Calculated properties

Mo(110) (clean surface), surface Mo atom (bonded to 10 Mo, and to Cl of the adsorbate; level with the adsorbate-free surface's top heavy atom; one of 7 alike) beside reacted Si2Cl6 (split into 2 × ClSi (on Mo) and 4 × Cl (on Mo)), adsorbed at a surface density of 0.89 × 10¹⁴ per cm² / r2SCAN ΔSCF on r2SCAN+rVV10 geometries (remark: its lab check passed, but had no case like this; other products may be lower) / Mo 3d5/2 core-level binding energy (CLBE, Fermi-level reference, aligned to one measured peak): 227.73 eV / molybdenum 3d5/2 core-electron binding energy shift (ΔCEBE) from the same level in the substrate: -0.16 eV / Mo 3d5/2 core-level shift excluding final-state screening, relative to the same line of the substrate: -0.02 eV / relaxation contribution to the Mo 3d5/2 chemical shift with respect to the substrate peak: -0.14 eV